First-principles data

compound & space group & case & method & remark & result \\
\hline
PtBa$_2$ & R$\bar{3}$m, #166 & - & PET-OMAD-S (machine-learned potential) & - & frequency of the lowest Γ-point optical mode (negative values denote imaginary frequencies) 55.85 cm-1 \\
NbLu$_3$O$_7$ & Cmcm, #63 & - & r²SCAN & - & frequency of the lowest Γ-point optical mode (negative values denote imaginary frequencies) -91.44 cm-1; mean high-frequency relative permittivity 4.674; orientationally averaged refractive index in the long-wavelength limit 2.162 \\
SrNbOsGa & F-43m & - & PBEsol & - & frequency of the lowest Γ-point optical mode (negative values denote imaginary frequencies) 121.6 cm-1 \\
ZnHg$_3$Se$_2$Te$_2$ & Amm2, #38 & on the lattice of Cd3ZnSe2Te2 & r²SCAN & - & frequency of the lowest Γ-point optical mode (negative values denote imaginary frequencies) 10.57 cm-1 \\
MoPt2-type VPt2 & Immm & +1% biaxial strain in the (001) plane & MEAM (force field) & - & frequency of the lowest Γ-point optical mode (negative values denote imaginary frequencies) 114.5 cm-1 \\
wurtzite beryllium monosulfide & - & at 1.5 GPa & HSEsol & - & frequency of the lowest Γ-point optical mode (negative values denote imaginary frequencies) 162.6 cm-1 \\
HfMn$_2$GeN$_4$ & Cm, #8 & - & r²SCAN & not the ground state & frequency of the lowest Γ-point optical mode (negative values denote imaginary frequencies) -175.9 cm-1 \\
Al$_2$BAs$_3$ & I$\bar{4}$m2, #119 & +0.75% biaxial strain in the (001) plane & PBEsol & - & frequency of the lowest Γ-point optical mode (negative values denote imaginary frequencies) 81.41 cm-1; average lattice thermal conductivity at 300 K 36.78 W/m-K; κ$_L$ perpendicular to c at 300 K 42.21 W/m-K; isotopically pure lattice thermal conductivity κ$_{pure}$ at 300 K, averaged over x, y and z 37.09 W/m-K \\
AlIn$_2$NAs$_2$ & P3m1, #156 & on the lattice of In2AlNSb2 & HSE06 & - & frequency of the lowest Γ-point optical mode (negative values denote imaginary frequencies) 48.39 cm-1 \\
α-Pd$_3$Nb & - & - & HSE06 & - & frequency of the lowest Γ-point optical mode (negative values denote imaginary frequencies) 142.7 cm-1 \\
ordered PtTe$_{0.25}$S$_{0.75}$ & Pm, #6 & - & r2SCAN+rVV10 & - & frequency of the lowest Γ-point optical mode (negative values denote imaginary frequencies) 39.73 cm-1 \\
CsTlO2 & R-3m & -0.75% biaxial strain in the (0001) plane & LDA & - & frequency of the lowest Γ-point optical mode (negative values denote imaginary frequencies) 53.79 cm-1; mean high-frequency relative permittivity 5.558; orientationally averaged refractive index in the long-wavelength limit 2.358 \\
calcium metagermanate perovskite & Pnma, #62 & +0.5% uniaxial strain along [001] & PBEsol & - & frequency of the lowest Γ-point optical mode (negative values denote imaginary frequencies) 140.5 cm-1; mean high-frequency relative permittivity 4.566; orientationally averaged refractive index in the long-wavelength limit 2.137 \\
ZrRuFeSn & F-43m & +2.4% uniaxial strain along [110], other dimensions held & PBEsol & - & frequency of the lowest Γ-point optical mode (negative values denote imaginary frequencies) 178.6 cm-1 \\
ScSr$_2$SbO$_6$ & C2/m, #12 & - & MACE-MPA-0 (machine-learned potential) & - & frequency of the lowest Γ-point optical mode (negative values denote imaginary frequencies) 63.51 cm-1 \\
Sr4SbBiO & I4mm & on the lattice of Ba4SbBiO & PBEsol & - & frequency of the lowest Γ-point optical mode (negative values denote imaginary frequencies) 46.09 cm-1 \\
Cu2MgSnS2Se2 & C2 & - & SevenNet-l3i5 (machine-learned potential) & - & frequency of the lowest Γ-point optical mode (negative values denote imaginary frequencies) 50.16 cm-1 \\
AlB$_2$N$_3$ & Cmc2$_1$, #36 & - & r²SCAN & - & frequency of the lowest Γ-point optical mode (negative values denote imaginary frequencies) 224.4 cm-1; average lattice thermal conductivity at 300 K 118.4 W/m-K; isotopically pure lattice thermal conductivity κ$_{pure}$ at 300 K, averaged over x, y and z 124.6 W/m-K \\
AuAgICl & Cm, #8 & - & PBEsol & - & frequency of the lowest Γ-point optical mode (negative values denote imaginary frequencies) 23.87 cm-1; mean high-frequency relative permittivity 4.637; orientationally averaged refractive index in the long-wavelength limit 2.153 \\
CaPtH4 & Immm & - & PBEsol & - & frequency of the lowest Γ-point optical mode (negative values denote imaginary frequencies) 99.90 cm-1 \\
Al$_3$CuTi$_2$ & R$\bar{3}$m, #166 & +2.25% biaxial strain in the (11-20) plane, other dimensions held & PBEsol & - & frequency of the lowest Γ-point optical mode (negative values denote imaginary frequencies) 106.2 cm-1 \\
NiCoZrHf & Amm2, #38 & - & HSE06 & - & frequency of the lowest Γ-point optical mode (negative values denote imaginary frequencies) 100.2 cm-1 \\
Sn$_2$Au$_2$La & I4/mmm, #139 & on the lattice of LaAu2Ge2 & r²SCAN & - & frequency of the lowest Γ-point optical mode (negative values denote imaginary frequencies) -53.27 cm-1 \\
SrPtAl2 & R3m & - & PBEsol & - & frequency of the lowest Γ-point optical mode (negative values denote imaginary frequencies) 83.91 cm-1; 300 K lattice-scattering resistivity in the basal plane 20.26 μΩ cm; phonon-limited electrical resistivity ρ$_c$ at 300 K 45.73 μΩ cm; electron-phonon coupling strength λ 0.504; mean free path of electrons at 300 K 7.468 nm \\
AlIrMo$_6$ & Pm$\bar{3}$, #200 & - & PBEsol & - & frequency of the lowest Γ-point optical mode (negative values denote imaginary frequencies) 121.4 cm-1; electron-phonon coupling strength λ 0.916; mean free path of electrons at 300 K 2.044 nm \\
Na$_2$CsSb & R$\bar{3}$m, #166 & - & PBEsol & - & frequency of the lowest Γ-point optical mode (negative values denote imaginary frequencies) 34.13 cm-1 \\
Cs2YbCl4 & I4/mmm & at 1.5 GPa & SevenNet-0 (machine-learned potential) & - & frequency of the lowest Γ-point optical mode (negative values denote imaginary frequencies) 35.19 cm-1 \\
Co$_2$TaP$_2$ & P$\bar{3}$m1, #164 & - & PBEsol & - & frequency of the lowest Γ-point optical mode (negative values denote imaginary frequencies) 148.2 cm-1; 300 K lattice-scattering resistivity in the basal plane 23.08 μΩ cm; phonon-limited electrical resistivity ρ$_c$ at 300 K 16.42 μΩ cm; electron-phonon coupling strength λ 0.325; mean free path of electrons at 300 K 6.662 nm \\
Ge$_2$Pb$_5$C & Pmm2, #25 & - & PET-OMat-S (machine-learned potential) & - & frequency of the lowest Γ-point optical mode (negative values denote imaginary frequencies) -25.60 cm-1 \\
CdSr$_2$Ba & I4/mmm, #139 & on the lattice of BaSr2Zn & PET-OMat-S (machine-learned potential) & - & frequency of the lowest Γ-point optical mode (negative values denote imaginary frequencies) 41.17 cm-1 \\
SnGeSi4 & Imm2 & at 0.5 GPa & PBEsol & - & frequency of the lowest Γ-point optical mode (negative values denote imaginary frequencies) 71.00 cm-1; average lattice thermal conductivity at 300 K 42.90 W/m-K; isotopically pure lattice thermal conductivity κ$_{pure}$ at 300 K, averaged over x, y and z 48.05 W/m-K \\
Zn$_2$Ag$_4$CaSr$_5$ & C2/m, #12 & - & PBEsol & - & frequency of the lowest Γ-point optical mode (negative values denote imaginary frequencies) 31.84 cm-1 \\